Simulation summary

crystal & symmetry & system & method & remark & e²qQ/h of ⁴⁵Sc [MHz] \\
\hline
wurtzite GaN & P63mc & Sc on Ga's site next to a vacancy of Ga, charge 0, spin 3/2, about Cs symmetry, nucleus: Sc with 4 N at 1.99 to 2.11 Å, part of the defect, 4.63 Å from the atom with the most spin & DD-PBE0 on HSE06 geometries & not checked against measurements; the sign means little, as η is near 1 & 12.9 \\